Formula	Space group	Case	Functional	Remark	Result
wurtzite-type Al0.83Sc0.17N with lanthanum substituted on 12.5% of the cation sites	-	stress-free, one quasi-random Al34Sc8La6N48 cell	HSE06	this method missed its lab check	calculated band gap (counting any defect levels) 3.51 eV
Y/Nb co-substituted Pca2₁ ZrO2 (Y on 3.12% of cation sites, Nb on 3.12% of cation sites)	-	stress-free, one quasi-random Zr30YNbO64 cell, uniform polarization reversal with the polar and spacer layers swapping roles	HSE06 on r²SCAN+rVV10 geometries	the band's highest image may be no saddle; another path to the same state is lower	calculated band gap (at the transition state) 5.22 eV
wurtzite-type GaN with lanthanum substituted on 8.33% of the cation sites	-	(0001) film at 0% biaxial strain, one quasi-random Ga44La4N48 cell, uniform polarization reversal through the layered hexagonal structure	HSE06 on r²SCAN+rVV10 geometries	-	calculated band gap (at the transition state) 2.79 eV
polar orthorhombic (Pca21) HfO2 with Ca on 3.12% of the cation sites and compensating vacancies on 1.56% of the O sites	-	(001) film at +3% biaxial strain, one quasi-random Hf31CaO63 cell	LDA	not checked against measurements	calculated band gap (counting any defect levels) 3.47 eV
polar orthorhombic (Pca21) Hf0.5Zr0.5O2 with Ca on 3.12% of the cation sites and compensating vacancies on 1.56% of the O sites	-	clamped to the polar phase's (001) plane at 0% biaxial strain, in its own lowest orientation, one quasi-random Zr16Hf15CaO63 cell	HSE06 on r²SCAN+rVV10 geometries	not checked against measurements	calculated band gap (counting any defect levels) 5.11 eV
rock salt AlN with Zn on 8.33% of the cation sites and V on 4.17% of the cation sites	-	stress-free, one quasi-random Al42Zn4V2N48 cell	HSE06 on r²SCAN+rVV10 geometries	this method missed its lab check	calculated band gap (counting any defect levels) 1.29 eV
B3-type GaN with La at 25% cation-site occupancy	-	stress-free, one quasi-random Ga36La12N48 cell	PBEsol	the same calculation in HSE06 missed its lab check	calculated band gap (counting any defect levels) 1.06 eV
Ca3 Hf2 O7	Cmc2_1	-	HSE06 on r²SCAN+rVV10 geometries	-	calculated band gap 6.20 eV
Zn/Ti co-substituted wurtzite Al0.67Sc0.33N with cation-site fractions of 4.17% Zn and 4.17% Ti	-	stress-free, one quasi-random Al28Sc16Ti2Zn2N48 cell	HSE06 on r²SCAN+rVV10 geometries	this method missed its lab check	calculated band gap (counting any defect levels) 3.60 eV
monoclinic (P21/c) HfO2 with La on 12.5% of the cation sites and Ta on 12.5% of the cation sites	-	stress-free, one quasi-random Hf24La4Ta4O64 cell	HSE06 on r²SCAN+rVV10 geometries	not checked against measurements	calculated band gap (counting any defect levels) 4.86 eV
gallium- and fluorine-doped tetragonal ZrO2 (space group P42/nmc) with Ga on 12.5% of the cation sites and F on 6.25% of the anion sites	-	stress-free, one quasi-random Zr28Ga4O60F4 cell	HSE06	not checked against measurements; the tetragonal cell is distorted, and is tetragonal only on average	calculated band gap (counting any defect levels) 5.77 eV
t-phase Hf0.5Zr0.5O2 (P42/nmc) with 3.12% Ba (cation-site basis) and 1.56% compensating O vacancies (O-site basis)	-	clamped to the polar phase's (111) plane at 0% biaxial strain, in its own lowest orientation, one quasi-random Zr16Hf15BaO63 cell	HSE06 on r²SCAN+rVV10 geometries	not checked against measurements; the tetragonal cell is distorted, and is tetragonal only on average	calculated band gap (counting any defect levels) 5.56 eV
layered hexagonal AlN, held flat	-	stress-free	HSE06 on r²SCAN+rVV10 geometries	this method missed its lab check	calculated band gap 4.77 eV
wurtzite-structure AlN with an overall cation-site La fraction of 16.7% and the dopants placed only in every other basal plane	-	stress-free, Al40La8N48 cell	LDA	the same calculation in HSE06 missed its lab check	calculated band gap (counting any defect levels) 2.00 eV
R-type WSe2 homobilayer with AbA BcB stacking	-	sites lettered from the bottom, anions in capitals	r²SCAN+rVV10	not checked against measurements	calculated band gap 1.55 eV
the 180° domain wall on (010) in polar orthorhombic (Pca21) HfO2	-	with the tetragonal pattern reversed and the polar layers in register, which is locally Pbca, strained across the polar axis by 0% along a and -3% along b	r²SCAN+rVV10	not checked against measurements	calculated band gap (of a single domain, on the supercell's k-mesh) 4.93 eV; calculated band gap (with the walls, on the supercell's k-mesh) 4.89 eV; valence band edge relative to a single domain's -0.01 eV; conduction band edge relative to a single domain's -0.05 eV